First-principles data

formula & space group & method & result \\
\hline
ZrRh4Al3 & R-3m & DFT-r2SCAN & average Bader volume of Zr 11.8 Å³; average Bader volume of Rh 21.3 Å³; average Bader volume of Al 6.1 Å³ \\
gamma-Fe₂WO₆ & - & r²SCAN+U & average Bader volume of Fe 7.6 Å³; average Bader volume of W 8.5 Å³; average Bader volume of O 11.9 Å³ \\
Ba2CrN3 & Cmcm & DFT-r2SCAN & average Bader volume of Ba 25.9 Å³; average Bader volume of Cr 8.3 Å³; average Bader volume of N 17.1 Å³ \\
LaMn₆Ge₆ & Immm & DFT-r2SCAN & average Bader volume of La 20.0 Å³; average Bader volume of Mn 12.8 Å³; average Bader volume of Ge 19.9 Å³ \\
YSc(BO₃)₂ & R3̄ & DFT-r2SCAN & average Bader volume of Y 12.5 Å³; average Bader volume of Sc 8.4 Å³; average Bader volume of B 1.5 Å³; average Bader volume of O 14.2 Å³ \\
ScRhO₃ & Pnma & DFT-r2SCAN & average Bader volume of Sc 8.4 Å³; average Bader volume of Rh 11.4 Å³; average Bader volume of O 10.7 Å³ \\
C₁₀H₂₂Br₂N₄O₂ & P1̄ & r²SCAN+rVV10 & average Bader volume of C 7.3 Å³; average Bader volume of H 5.1 Å³; average Bader volume of O 16.9 Å³; average Bader volume of N 11.7 Å³; average Bader volume of Br 42.3 Å³ \\
Ta2VF12 & P-1 & r²SCAN+U+rVV10 & average Bader volume of Ta 8.7 Å³; average Bader volume of V 10.2 Å³; average Bader volume of F 14.4 Å³ \\
YCo₃P₂ & Pmmn & DFT-r2SCAN & average Bader volume of Y 13.2 Å³; average Bader volume of Co 11.3 Å³; average Bader volume of P 15.2 Å³ \\
TmAgTe2 & P-421m & r²SCAN+rVV10 & average Bader volume of Ag 22.6 Å³; average Bader volume of Tm 16.2 Å³; average Bader volume of Te 37.2 Å³ \\
BaCa₂MgAg₄ & R3̄m & DFT-r2SCAN & average Bader volume of Ba 32.5 Å³; average Bader volume of Ca 15.3 Å³; average Bader volume of Mg 9.3 Å³; average Bader volume of Ag 36.5 Å³ \\
Na2AsS3 & C2/m & DFT-r2SCAN & average Bader volume of Na 9.7 Å³; average Bader volume of As 15.4 Å³; average Bader volume of S 35.8 Å³ \\
Rb5HCl4 & Immm & r²SCAN+rVV10 & average Bader volume of Rb 29.8 Å³; average Bader volume of H 25.6 Å³; average Bader volume of Cl 39.4 Å³ \\
Li₃CuO₂ & Ibam & DFT-r2SCAN & average Bader volume of Li 2.9 Å³; average Bader volume of Cu 14.4 Å³; average Bader volume of O 15.8 Å³ \\
V₃MoRh₂ & Cmmm & DFT-r2SCAN & average Bader volume of V 10.0 Å³; average Bader volume of Mo 16.9 Å³; average Bader volume of Rh 18.4 Å³ \\
YNbAl₄ & F4̄3m & DFT-r2SCAN & average Bader volume of Y 15.2 Å³; average Bader volume of Nb 21.3 Å³; average Bader volume of Al 17.6 Å³ \\
Ba₂AlSn₂F₁₁ & P3₂ & DFT-r2SCAN & average Bader volume of Ba 25.4 Å³; average Bader volume of Al 3.0 Å³; average Bader volume of Sn 23.2 Å³; average Bader volume of F 15.0 Å³ \\
Li₇B₁₈Cl & Amm2 & DFT-r2SCAN & average Bader volume of Li 3.4 Å³; average Bader volume of B 10.5 Å³; average Bader volume of Cl 32.7 Å³ \\
In2ThBr6 & C2/c & r²SCAN+rVV10 & average Bader volume of In 31.0 Å³; average Bader volume of Th 20.4 Å³; average Bader volume of Br 33.7 Å³ \\
TaNbSn₄ & I4/mcm & DFT-r2SCAN & average Bader volume of Ta 18.9 Å³; average Bader volume of Nb 16.7 Å³; average Bader volume of Sn 25.1 Å³ \\
SrScB₁₂ & P4/mmm & DFT-r2SCAN & average Bader volume of Sr 16.3 Å³; average Bader volume of Sc 12.6 Å³; average Bader volume of B 9.2 Å³ \\
PtRhTe₃ & R3̄m & r²SCAN+rVV10 & average Bader volume of Pt 19.6 Å³; average Bader volume of Rh 17.8 Å³; average Bader volume of Te 26.8 Å³ \\
Ca₆La₂Mn₇CrO₂₄ & P1̄ & r²SCAN+U & average Bader volume of Ca 11.2 Å³; average Bader volume of La 16.1 Å³; average Bader volume of Mn 6.6 Å³; average Bader volume of Cr 7.4 Å³; average Bader volume of O 11.6 Å³ \\
ZrPt₄ & Imma & DFT-r2SCAN & average Bader volume of Zr 11.6 Å³; average Bader volume of Pt 17.5 Å³ \\